Calculated properties

Q: What does r2SCAN+rVV10 give for I4KRb3 in P2/c?
A: The nearest neighbours (K–I) is 3.55 Å and the nearest neighbours (Rb–I) is 3.61 Å.

Task: estimate the r2SCAN result for Au2Ca4Ge in R-3m.
Answer: nearest neighbours (Ca–Au) 3.07 Å and nearest neighbours (Ca–Ge) 3.10 Å

Task: estimate the r2SCAN result for Ti3AgZn4 in Pmmm.
Answer: nearest neighbours (Ag–Zn) 2.68 Å and nearest neighbours (Ti–Zn) 2.68 Å

Task: estimate the r2SCAN result for HfZrRu2 in Fm-3m.
Answer: nearest neighbours (Hf–Ru) 2.81 Å and nearest neighbours (Zr–Ru) 2.81 Å

Q: What does r2SCAN give for ScPdIn5 in P4/mmm?
A: The nearest neighbours (Pd–In) is 2.78 Å, the nearest neighbours (In–In) is 3.04 Å and the nearest neighbours (Sc–In) is 3.13 Å.

Q: What does r2SCAN give for LaCoSb2 in P4/nmm?
A: The nearest neighbours (Co–Sb) is 2.56 Å, the nearest neighbours (Sb–Sb) is 3.13 Å and the nearest neighbours (La–Co) is 3.28 Å.

Task: estimate the r2SCAN result for Ca5InSi2 in I4/mcm.
Answer: nearest neighbours (Si–Si) 2.43 Å, nearest neighbours (Ca–Si) 3.09 Å and nearest neighbours (Ca–In) 3.36 Å

Task: estimate the r2SCAN result for CaPtGa6 in P4/mmm.
Answer: nearest neighbours (Ga–Ga) 2.43 Å, nearest neighbours (Pt–Ga) 2.57 Å and nearest neighbours (Ca–Ga) 3.26 Å

Q: What does r2SCAN+U+rVV10 give for Ni2O7Se2 in Cm?
A: The nearest neighbours (Se–O) is 1.60 Å and the nearest neighbours (Ni–O) is 2.01 Å.

Q: What does r2SCAN give for Cr4HfTi in F-43m?
A: The nearest neighbours (Cr–Cr) is 2.45 Å, the nearest neighbours (Hf–Cr) is 2.88 Å and the nearest neighbours (Ti–Cr) is 2.88 Å.

Q: What does r2SCAN give for CoFe3Rh2 in Cmmm?
A: The nearest neighbours (Fe–Co) is 2.48 Å and the nearest neighbours (Fe–Rh) is 2.53 Å.

Task: estimate the r2SCAN+rVV10 result for C6H6N4O3Pb in P-1.
Answer: nearest neighbours (O–H) 0.97 Å, nearest neighbours (C–H) 1.08 Å, nearest neighbours (N–N) 1.16 Å, nearest neighbours (C–O) 1.26 Å, nearest neighbours (C–N) 1.34 Å and nearest neighbours (C–C) 1.39 Å

Q: What does r2SCAN give for Li4Gd3Pb4 in Immm?
A: The nearest neighbours (Li–Li) is 2.76 Å, the nearest neighbours (Li–Pb) is 2.77 Å, the nearest neighbours (Gd–Pb) is 3.17 Å and the nearest neighbours (Li–Gd) is 3.32 Å.

Q: What does r2SCAN give for Ru5Si3 in Pbam?
A: The nearest neighbours (Ru–Si) is 2.37 Å.

Q: What does r2SCAN+U give for Cs2TlUCl6 in Pmmn?
A: The nearest neighbours (U–Cl) is 2.74 Å, the nearest neighbours (Tl–Cl) is 3.11 Å and the nearest neighbours (Cs–Cl) is 3.52 Å.

Task: estimate the r2SCAN result for CuNa2O6Pt2 in C2/m.
Answer: nearest neighbours (Cu–O) 1.95 Å, nearest neighbours (Pt–O) 2.01 Å and nearest neighbours (Na–O) 2.36 Å